FeNi2Te4 in C2/m, No. 12 | r²SCAN | volume 19.9 Å³/atom